DFT results

crystal, space group, system, theory, remark, result
Pd3Ni7(1 0 0) surface, "C2/m, No. 12", 12.7 Å film, DFT-HSE06, doubtful: it includes the strain energy of another functional's geometry, surface formation energy 1.29 J/m2
Na3AlAs2, "Ibam, No. 72", "neutral As vacancy (V_As), 48-atom cell", DFT-HSE06, -, theoretical largest energy gap near the Fermi level 0.630 eV; theoretical E_LUMO − E_HOMO 0.527 eV; total spin magnetic moment of the cell 1 μ_B; max. atomic spin moment ms 0.060 μ_B
Si4C3Sn, "R3m, No. 160", -, PET-OMat-S (machine-learned potential), -, elastic tensor component C44 85.36 GPa; VRH Poisson's ratio 0.231; empirically predicted hardness HV 13.26 GPa; polycrystalline longitudinal sound velocity 7.963 km/s; transverse wave speed cT in a polycrystalline solid 4.712 km/s; elastic Debye temperature θD 644.5 K
TiSn4Se10, "P-3m1, No. 164", -, PET-OMAD-S+D3(BJ) (machine-learned potential), -, elastic tensor component C44 17.52 GPa; VRH Poisson's ratio 0.280